Computed values

HISS run on V_Si near the interface of SiO2 on polar 4H-SiC surfaces (interface model 3), 0.6 Å into the 4H-SiC from interface 1, the Si face, (0001), of 4H-SiC against SiO2, at a site bonded to 3 C + 1 O, Fermi level at the VBM of 4H-SiC, against Si (remark: one site in one model; the defect moves or rebonds away from this site; includes a wider rearrangement of the stack; its rebonding leaves an atom further out short of a bond; a broken-symmetry spin state; not checked against measurements) finished: formation energy for a defect charge of +1 = 5.22 eV